BaSi2 in P6/mmm (+1% uniaxial strain along [11-20], other dimensions held) was studied in DFT-LDA, where its density of states within about 0.2 eV of the Fermi energy equals 0.570 states/eV per atom, its Fermi-surface average of v$_F$ equals 5.463 10⁵ m/s, its E$_{strained}$ − E$_{unstrained}$ equals 0.509 meV per atom and its uniaxial stress (tension positive) equals 0.499 GPa.

ZrMoSe$_2$Te$_2$ in P3m1 was studied in SCAN+rVV10, where its density of states within about 0.2 eV of the Fermi energy equals 0.319 states/eV per atom.

intermetallic YAuZnIn in F-43m (fixed ScAuZnIn cell) was studied in DFT-LDA, where its density of states within about 0.2 eV of the Fermi energy equals 0.274 states/eV per atom and its Fermi-surface average of v$_F$ equals 9.603 10⁵ m/s.

hafnium carbide (Hf$_2$C) in P-31m (fixed Nb$_2$C cell) was studied in r2SCAN meta-GGA, where its density of states within about 0.2 eV of the Fermi energy equals 0.797 states/eV per atom.

Within GGA-PBEsol, lead zinc tin selenide (Pb$_2$ZnSnSe$_4$) in P2/m is found to have a density of states within about 0.2 eV of the Fermi energy of 0.106 states/eV per atom, a Voigt–Reuss–Hill shear modulus of 23.24 GPa, a Hill-averaged Young's modulus of 61.49 GPa, a VRH Poisson's ratio of 0.323, a longitudinal wave velocity of the polycrystalline aggregate of 3.436 km/s and a v$_t$ (polycrystal) of 1.757 km/s.

strontium ruthenium iridium silicide (SrRuIrSi$_2$) in I-4m2 was studied in HSE06 hybrid DFT, where its density of states within about 0.2 eV of the Fermi energy equals 0.347 states/eV per atom.

Mo2Zn in P-3m1 (on the lattice of Mo2Al) was studied in vdW-DF2, where its density of states within about 0.2 eV of the Fermi energy equals 0.398 states/eV per atom and its Fermi-surface average of v$_F$ equals 5.791 10⁵ m/s.

Within HSE06 hybrid DFT, intermetallic ZrPtNi$_4$ in F-43m (at 7.5 gigapascals) is found to have a density of states within about 0.2 eV of the Fermi energy of 0.557 states/eV per atom.

Within GGA-PBEsol, B2 TiCo in Pm-3m (+6.75% shear strain between [001] and [110]) is found to have a density of states within about 0.2 eV of the Fermi energy of 1.095 states/eV per atom, a Fermi-surface average of v$_F$ of 3.135 10⁵ m/s, a spin polarization near the Fermi level of 15.75 %, a highest spin magnetic moment among all atomic sites of 0.784 Bohr magnetons, an E$_{strained}$ − E$_{unstrained}$ of 12.83 meV per atom and a shearing stress of 4.585 GPa.

AsTe$_2$ in C2/m was studied in PBEsol+D3(BJ), where its density of states within about 0.2 eV of the Fermi energy equals 0.379 states/eV per atom.

Within GAM, intermetallic Ag$_6$InSn in Fm-3m is found to have a density of states within about 0.2 eV of the Fermi energy of 0.314 states/eV per atom.

Within r2SCAN meta-GGA, zirconium arsenide (Zr$_3$As) in Pm-3n is found to have a density of states within about 0.2 eV of the Fermi energy of 1.191 states/eV per atom.

Within HSEsol, tantalum titanium nitride (TaTiN$_2$) in Cmc2$_1$ is found to have a density of states within about 0.2 eV of the Fermi energy of 0.448 states/eV per atom.

GaAl$_3$N$_2$Sb$_2$ in Cmm2 was studied in DFT-LDA, where its density of states within about 0.2 eV of the Fermi energy equals 0.221 states/eV per atom.

intermetallic BaPtZnIn in R3m was studied in vdW-DF3-opt2, where its density of states within about 0.2 eV of the Fermi energy equals 0.506 states/eV per atom and its Fermi-surface average of v$_F$ equals 4.745 10⁵ m/s.

Pt8AgAu in P2/m was studied in HSE06 hybrid DFT, where its density of states within about 0.2 eV of the Fermi energy equals 0.844 states/eV per atom.